Calculated properties

* Ge dangling bond back-bonded to two Ge and one O near the Al₂O₃/Ge(001) interface, 0.9 Å into the Ge from interface 1, the upper (001) face of Ge against Al2O3, total charge 0, reaction: Ge• + HCl → Ge-Cl + H: HSE06 + transition-state theory with a kT/h prefactor (remark: one path at one site in one model; the released atom ends up bonded, not free; not checked against measurements) common logarithm of the forward rate coefficient in s⁻¹, with zero-point correction, at 125 °C 10.9, common logarithm of the forward rate coefficient in s⁻¹, with zero-point correction, at 400 °C 12.0, base-10 logarithm of the reverse rate constant (s⁻¹) including zero-point energy at 125 °C -1.7, base-10 logarithm of the reverse rate constant (s⁻¹) including zero-point energy at 400 °C 4.5
* missing O atom near the interface of a GeO₂ film on Ge(001), 1.9 Å into the amorphous GeO2 from interface 1, total charge 0, reaction: Ge-Ge + H2O → Ge-OH + H-Ge: r²SCAN+rVV10 + transition-state theory with a kT/h prefactor (remark: one path at one site in one model; may include a change elsewhere in the stack; not checked against measurements) common logarithm of the forward rate coefficient in s⁻¹, with zero-point correction, at 125 °C -7.0, common logarithm of the forward rate coefficient in s⁻¹, with zero-point correction, at 400 °C 1.4
* a regular Si-Si bond near the interface of SiO2 on Si(001) (model 3), 1.6 Å into the Si from interface 1, total charge 0, reaction: Si-Si + NH3 → Si-NH2 + H-Si: RPBE + transition-state theory with a kT/h prefactor (remark: one path at one site in one model; more than one step, with one saddle converged; not checked against measurements) common logarithm of the forward rate coefficient in s⁻¹, with zero-point correction, at 125 °C -19.7, common logarithm of the forward rate coefficient in s⁻¹, with zero-point correction, at 400 °C -6.1, base-10 logarithm of the reverse rate constant (s⁻¹) including zero-point energy at 125 °C -5.3, base-10 logarithm of the reverse rate constant (s⁻¹) including zero-point energy at 400 °C 2.4
* three-coordinated Si defect (2 × N, 1 × O neighbors) near the interface of Si(001) with Si₄O₅N₂, 1.9 Å into the amorphous Si4O5N2 from interface 1, total charge 0, reaction: Si-Cl + H2O → Si-OH + HCl: r²SCAN+rVV10 + transition-state theory with a kT/h prefactor (remark: one path at one site in one model; more than one step, with one saddle converged; not checked against measurements) common logarithm of the forward rate coefficient in s⁻¹, with zero-point correction, at 125 °C -8.5, common logarithm of the forward rate coefficient in s⁻¹, with zero-point correction, at 400 °C 0.4, base-10 logarithm of the reverse rate constant (s⁻¹) including zero-point energy at 125 °C -14.7, base-10 logarithm of the reverse rate constant (s⁻¹) including zero-point energy at 400 °C -3.2
* an N dangling bond (backed by two Si) near the interface of SiO2 on Si3N4, 2.8 Å into the amorphous Si3N4 from interface 2, total charge 0, reaction: N-H → bare N + H on a nearby anion: RPBE + transition-state theory with a kT/h prefactor (remark: one path at one site in one model; no saddle lies above both ends; not checked against measurements) common logarithm of the forward rate coefficient in s⁻¹, with zero-point correction, at 125 °C -1.8, common logarithm of the forward rate coefficient in s⁻¹, with zero-point correction, at 400 °C 4.5
* three-Ga-backed N dangling-bond trap near the Al₂O₃-on-GaN(0001) interface, 1.0 Å into the GaN from interface 2, the N face, (000-1), of GaN against Al2O3, total charge 0, reaction: N-H → bare N + H on a nearby anion: RPBE + transition-state theory with a kT/h prefactor (remark: one path at one site in one model; not checked against measurements) common logarithm of the forward rate coefficient in s⁻¹, with zero-point correction, at 125 °C -5.6, common logarithm of the forward rate coefficient in s⁻¹, with zero-point correction, at 400 °C 2.2
* a regular Hf-O bond near the interface of HfO2 on Si(001), 1.7 Å into the amorphous HfO2 from interface 1, the upper (001) face of Si against HfO2, total charge 0, reaction: Hf-O + NH3 → Hf-NH2 + H-O: HISS + transition-state theory with a kT/h prefactor (remark: one path at one site in one model; the bonds that change differ from those named; not checked against measurements) common logarithm of the forward rate coefficient in s⁻¹, with zero-point correction, at 125 °C -5.2, common logarithm of the forward rate coefficient in s⁻¹, with zero-point correction, at 400 °C 2.4, base-10 logarithm of the reverse rate constant (s⁻¹) including zero-point energy at 125 °C 7.9, base-10 logarithm of the reverse rate constant (s⁻¹) including zero-point energy at 400 °C 10.2
* Si dangling bond bonded to two Si atoms and one Ge atom near the SiO₂/strained Si₀.₅Ge₀.₅(001) interface, Si₀.₅Ge₀.₅ at the in-plane lattice constant of Si, 0.8 Å into the Si0.5Ge0.5 from interface 2, total charge 0, reaction: Si-H + H′2 → Si-H′ + HH′: RPBE + transition-state theory with a kT/h prefactor (remark: one path at one site in one model; the same calculation in HSE06 missed its lab check) common logarithm of the forward rate coefficient in s⁻¹, with zero-point correction, at 125 °C -15.2, common logarithm of the forward rate coefficient in s⁻¹, with zero-point correction, at 400 °C -3.5, base-10 logarithm of the reverse rate constant (s⁻¹) including zero-point energy at 125 °C -9.9, base-10 logarithm of the reverse rate constant (s⁻¹) including zero-point energy at 400 °C -0.4
* oxygen vacancy near the interface between Al₂O₃ and In-terminated InP(001), 1.1 Å into the amorphous Al2O3 from interface 1, the upper cation-terminated (001) face of InP against Al2O3, total charge +1, reaction: H in the O vacancy → the vacancy + H on a nearby anion: r²SCAN + transition-state theory with a kT/h prefactor (remark: one path at one site in one model; not checked against measurements) common logarithm of the forward rate coefficient in s⁻¹, with zero-point correction, at 125 °C -6.0, common logarithm of the forward rate coefficient in s⁻¹, with zero-point correction, at 400 °C 1.9
* regular Hf-O bond near the interface of the (100) face of orthorhombic HfO₂ on amorphous SiO₂, 0.6 Å into the orthorhombic HfO2 from interface 1, total charge 0, reaction: Hf-O + H2O → Hf-OH + H-O: HSE06 + transition-state theory with a kT/h prefactor (remark: one path at one site in one model; a route with other bond changes is lower; not checked against measurements) common logarithm of the forward rate coefficient in s⁻¹, with zero-point correction, at 125 °C 0.6, common logarithm of the forward rate coefficient in s⁻¹, with zero-point correction, at 400 °C 5.9, base-10 logarithm of the reverse rate constant (s⁻¹) including zero-point energy at 125 °C 2.4, base-10 logarithm of the reverse rate constant (s⁻¹) including zero-point energy at 400 °C 6.9
* oxygen vacancy near the interface of nitridation-treated SiO₂ on the polar surfaces of 4H-SiC, 0.4 Å into the amorphous SiO2 from interface 1, the Si face, (0001), of 4H-SiC against nitrided SiO2, total charge 0, reaction: Si-Si + HF → Si-F + H-Si: HSE06 + transition-state theory with a kT/h prefactor (remark: one path at one site in one model; may include a change elsewhere in the stack; not checked against measurements) common logarithm of the forward rate coefficient in s⁻¹, with zero-point correction, at 125 °C 0.7, common logarithm of the forward rate coefficient in s⁻¹, with zero-point correction, at 400 °C 5.9, base-10 logarithm of the reverse rate constant (s⁻¹) including zero-point energy at 125 °C -16.3, base-10 logarithm of the reverse rate constant (s⁻¹) including zero-point energy at 400 °C -4.1
* near-interface Ge dangling bond with three Ge back-bonds at SiO₂/Ge(001), 1.1 Å into the Ge from interface 2, total charge +1, reaction: Ge-H + H in a bond of the channel → bare Ge + H2: r²SCAN + transition-state theory with a kT/h prefactor (remark: one path at one site in one model; not checked against measurements) common logarithm of the forward rate coefficient in s⁻¹, with zero-point correction, at 125 °C 1.9, common logarithm of the forward rate coefficient in s⁻¹, with zero-point correction, at 400 °C 6.6
* Ge dangling bond with mixed back-bonding (two Si, one Ge) near SiO₂-covered relaxed Si₀.₂₅Ge₀.₇₅(001), 1.4 Å into the Si0.25Ge0.75 from interface 1, total charge 0, reaction: Ge• + HCl → Ge-Cl + H: HISS + transition-state theory with a kT/h prefactor (remark: one path at one site in one model; the released atom ends up bonded, not free; not checked against measurements) common logarithm of the forward rate coefficient in s⁻¹, with zero-point correction, at 125 °C 0.6, common logarithm of the forward rate coefficient in s⁻¹, with zero-point correction, at 400 °C 5.9, base-10 logarithm of the reverse rate constant (s⁻¹) including zero-point energy at 125 °C -1.2, base-10 logarithm of the reverse rate constant (s⁻¹) including zero-point energy at 400 °C 4.8
* a-La₂O₃/a-HfO₂ interface with a nearby oxygen vacancy, 1.2 Å into the amorphous La2O3 from interface 1, total charge +1, reaction: H in the O vacancy → the vacancy + H on a nearby anion: HSE06 + transition-state theory with a kT/h prefactor (remark: one path at one site in one model; an end point may not be fully relaxed; may include a change elsewhere in the stack; the path dips below its start; not checked against measurements) common logarithm of the forward rate coefficient in s⁻¹, with zero-point correction, at 125 °C -19.9, common logarithm of the forward rate coefficient in s⁻¹, with zero-point correction, at 400 °C -6.3
* O-vacancy defect near the Al₂O₃–4H-SiC(0001) interface, 3.4 Å into the amorphous Al2O3 from interface 1, the Si face, (0001), of 4H-SiC against Al2O3, total charge +1, reaction: H in the O vacancy → the vacancy + H on a nearby anion: HISS + transition-state theory with a kT/h prefactor (remark: one path at one site in one model; may include a change elsewhere in the stack; more than one step, with one saddle converged; not checked against measurements) common logarithm of the forward rate coefficient in s⁻¹, with zero-point correction, at 125 °C -24.6, common logarithm of the forward rate coefficient in s⁻¹, with zero-point correction, at 400 °C -9.1
* regular Hf-O bond near the interface of the (100) face of orthorhombic Hf₀.₅Zr₀.₅O₂ on amorphous SiO₂, 0.2 Å into the orthorhombic Hf0.5Zr0.5O2 from interface 1, total charge 0, reaction: among the atoms of Hf-O + HF, a step that breaks Zr-O, Hf-O, Hf-O, Hf-O, Si-O and F-H and forms Zr-O, Hf-O, Hf-O, Si-F and O-H: r²SCAN+rVV10 + transition-state theory with a kT/h prefactor (remark: one path at one site in one model; a more direct path may be much lower; an end point may not be fully relaxed; not checked against measurements) common logarithm of the forward rate coefficient in s⁻¹, with zero-point correction, at 125 °C -5.0, common logarithm of the forward rate coefficient in s⁻¹, with zero-point correction, at 400 °C 2.5
* a Ga dangling bond (backed by three N) near the interface of Al2SiO5 on GaN(0001), 0.9 Å into the GaN from interface 1, the Ga face, (0001), of GaN against Al2SiO5, total charge 0, reaction: Ga-H + H′2 → Ga-H′ + HH′: r²SCAN + transition-state theory with a kT/h prefactor (remark: one path at one site in one model; not checked against measurements) common logarithm of the forward rate coefficient in s⁻¹, with zero-point correction, at 125 °C 1.7, common logarithm of the forward rate coefficient in s⁻¹, with zero-point correction, at 400 °C 6.5, base-10 logarithm of the reverse rate constant (s⁻¹) including zero-point energy at 125 °C 5.3, base-10 logarithm of the reverse rate constant (s⁻¹) including zero-point energy at 400 °C 8.7
* near-interfacial V_O center in the SiO₂ (amorphous)/β-Ga₂O₃(2̄01) stack, 5.1 Å into the amorphous SiO2 from interface 1, total charge +1, reaction: Si-H-Si → Si-Si + H on a nearby anion: HSE06 + transition-state theory with a kT/h prefactor (remark: one path at one site in one model; not checked against measurements) common logarithm of the forward rate coefficient in s⁻¹, with zero-point correction, at 125 °C -16.2, common logarithm of the forward rate coefficient in s⁻¹, with zero-point correction, at 400 °C -4.1
* Si_3≡Si• near SiO₂ on Si₀.₇₅Ge₀.₂₅(001) strained to the Si lattice, 0.8 Å into the Si0.75Ge0.25 from interface 2, total charge 0, reaction: Si-H + NH3 → Si-NH2 + H2: RPBE + transition-state theory with a kT/h prefactor (remark: one path at one site in one model; not checked against measurements) common logarithm of the forward rate coefficient in s⁻¹, with zero-point correction, at 125 °C 3.3, common logarithm of the forward rate coefficient in s⁻¹, with zero-point correction, at 400 °C 7.5, base-10 logarithm of the reverse rate constant (s⁻¹) including zero-point energy at 125 °C 2.0, base-10 logarithm of the reverse rate constant (s⁻¹) including zero-point energy at 400 °C 6.7
* an O vacancy near the interface of amorphous Al2O3 on amorphous SiO2, 5.2 Å into the amorphous Al2O3 from interface 1, total charge +2, reaction: H in the O vacancy + H on a nearby anion → the vacancy + H2: r²SCAN + transition-state theory with a kT/h prefactor (remark: one path at one site in one model; an end point may not be fully relaxed; may include a change elsewhere in the stack; not checked against measurements) common logarithm of the forward rate coefficient in s⁻¹, with zero-point correction, at 125 °C 7.7, common logarithm of the forward rate coefficient in s⁻¹, with zero-point correction, at 400 °C 10.0, base-10 logarithm of the reverse rate constant (s⁻¹) including zero-point energy at 125 °C -4.0, base-10 logarithm of the reverse rate constant (s⁻¹) including zero-point energy at 400 °C 3.1
* near-interface Ga dangling bond with three As back-bonds at Al₂O₃/In₀.₅Ga₀.₅As(110), 1.2 Å into the In0.5Ga0.5As from interface 1, the upper (110) face of In0.5Ga0.5As against Al2O3, total charge 0, reaction: Ga• + H2 → Ga-H + H: LC-ωPBE + transition-state theory with a kT/h prefactor (remark: one path at one site in one model; the released atom ends up bonded, not free; not checked against measurements) common logarithm of the forward rate coefficient in s⁻¹, with zero-point correction, at 125 °C -0.4, common logarithm of the forward rate coefficient in s⁻¹, with zero-point correction, at 400 °C 5.3
* a regular Ge-O bond near the interface of HfO2 on Ge(001), 0.0 Å into the Ge from interface 1, the upper (001) face of Ge against HfO2, total charge 0, reaction: Ge-O + H2 → Ge-H + H-O: RPBE + transition-state theory with a kT/h prefactor (remark: one path at one site in one model; the bonds that change differ from those named; an end point may not be fully relaxed; not checked against measurements) common logarithm of the forward rate coefficient in s⁻¹, with zero-point correction, at 125 °C -6.4, common logarithm of the forward rate coefficient in s⁻¹, with zero-point correction, at 400 °C 1.7, base-10 logarithm of the reverse rate constant (s⁻¹) including zero-point energy at 125 °C -4.2, base-10 logarithm of the reverse rate constant (s⁻¹) including zero-point energy at 400 °C 3.0
* N dangling bond (backed by three Si) near the interface of Si3N4 on Si(111), 5.2 Å into the amorphous Si3N4 from interface 1, total charge 0, reaction: N-H → bare N + H on a nearby anion: r²SCAN + transition-state theory with a kT/h prefactor (remark: one path at one site in one model; not checked against measurements) common logarithm of the forward rate coefficient in s⁻¹, with zero-point correction, at 125 °C 5.2, common logarithm of the forward rate coefficient in s⁻¹, with zero-point correction, at 400 °C 8.6, base-10 logarithm of the reverse rate constant (s⁻¹) including zero-point energy at 125 °C 8.6, base-10 logarithm of the reverse rate constant (s⁻¹) including zero-point energy at 400 °C 10.6
* normal La-O bond near the interface of a-La₂O₃ on a-SiO₂, 0.1 Å into the amorphous SiO2 from interface 1, total charge 0, reaction: La-O + H2O → La-OH + H-O: r²SCAN+rVV10 + transition-state theory with a kT/h prefactor (remark: one path at one site in one model; the bonds that change differ from those named; an end point may not be fully relaxed; not checked against measurements) common logarithm of the forward rate coefficient in s⁻¹, with zero-point correction, at 125 °C -21.1, common logarithm of the forward rate coefficient in s⁻¹, with zero-point correction, at 400 °C -7.0, base-10 logarithm of the reverse rate constant (s⁻¹) including zero-point energy at 125 °C 11.0, base-10 logarithm of the reverse rate constant (s⁻¹) including zero-point energy at 400 °C 12.0